Computed values

YTlPbI6 in P312
functional: PBEsol
remark: doubtful
conduction-band effective mass: 1.50 m₀

ordered Cs0.4Li0.6H in C2/m, No. 12
functional: optB88-vdW
conduction-band effective mass: 0.79 m₀